SnWO5 (Pm, no. 6) | HSE06@PBE | computed VBM–CBM gap 2.13 eV
LaBiAl2O6 (R32, no. 155) | DFT-PBE (remark: doubtful: it includes the strain energy of another functional's geometry) | formation energy from the elements -2.60 eV/atom
Cs2VPbBr6 (Fm-3m, no. 225) | DFT-PBE | net spin moment 0.30 μ_B/atom
ScLuO3 (P3m1, no. 156), +3.6% (0001) biaxial strain | SevenNet-0 (machine-learned potential) | volume per atom 12.3 Å^3/atom
strontium hafnium oxide (P4/mbm, no. 127), -4.5% (110) biaxial strain | PET-OMAD-S (machine-learned potential) | strain energy E_s 74.33 meV atom⁻¹ | direction-averaged in-plane stress σ_ip (positive for tension) -21.27 GPa
rock-salt silver monochloride (Fm-3m, no. 225), +1.5% (110) biaxial strain | DFT-PBE | lowest zone-center optical phonon frequency (negative if imaginary) 73.67 cm⁻¹ | average electronic part of the relative permittivity 4.924 | isotropically averaged refractive index n(λ → ∞) 2.219; vs measured: unstrained AgCl (cubic, Fm-3m): refractive index 2.071 (293 K); unstrained AgCl (rocksalt, Fm-3m): electronic permittivity 4.2
Sc2SeTe2 (P-6m2, no. 187), -2% (0001) biaxial strain | DFT-PBE | strain energy E_s 10.66 meV atom⁻¹ | direction-averaged in-plane stress σ_ip (positive for tension) -2.921 GPa
Li2Cr3SbO8 (R-3m, no. 166) | PBE+U | formation energy from the elements -2.32 eV/atom
KCrF3 (I4/mcm) | DFT-HSE06 | computed VBM–CBM gap 1.05 eV
CaNiO2 (R-3m, no. 166) | DFT-PBE | largest atomic spin magnetic moment 1.556 μ_B | hole effective mass (harmonic mean over directions) 0.999 m_e
HfTiS2Se2, sheet, -1.6% biaxial strain in its plane | DFT-r2SCAN | mean nearest-neighbour distance 2.492 Å | out-of-plane distance between the outermost atoms 3.154 Å | shortest Ti–X distance (X in the first shell) 2.436 Å | maximum distance from Ti to its first-shell neighbors 2.562 Å
TiNbO4 (Cmmm, no. 65), -1% (100) biaxial strain | DFT-PBEsol | electronic density of states near the Fermi level (within about 0.2 eV) 0.541 states/eV per atom | strain energy E_s 4.183 meV atom⁻¹ | direction-averaged in-plane stress σ_ip (positive for tension) -6.135 GPa
SiGe (P3m1, no. 156) | DFT-PBEsol | volume per atom 21.4 Å^3/atom
Cr2NiCAs (Amm2) | DFT-PBE | formation energy from the elements -0.07 eV/atom
MoWO6 (P4mm, no. 99), uniaxial strain ∥ [110]: -1.2% | PET-OMat-S (machine-learned potential) | strain energy E_s 3.056 meV atom⁻¹ | uniaxial stress σ (positive in tension) -5.637 GPa
Cu2CoSnS4 (Fmm2), +1% biaxial strain in the (001) plane | DFT-PBEsol | largest atomic spin magnetic moment 1.860 μ_B | strain energy E_s 0.949 meV atom⁻¹ | direction-averaged in-plane stress σ_ip (positive for tension) 0.870 GPa